First-principles data

When AgGa2PSe2 (space group I-4m2, no. 119) is calculated with r²SCAN, the average κ_L at 300 K is 1.860 W/(m·K), the κ_L (⊥ c, 300 K) is 2.429 W/(m·K) and the average κ_L at 300 K (isotopically pure) is 1.877 W/(m·K).
We ran HSE12s on Ge4Sn2SiC (space group Pm) and found that its calculated band gap E_g is 0.00 eV.
When cadmium diphosphide (space group I4_122, no. 98) is calculated with SOGGA, the formation energy from the elements is -0.08 eV per atom.
When NaLi2Sb (space group Fm-3m, no. 225) is calculated with AM05, the calculated band gap E_g is 0.66 eV.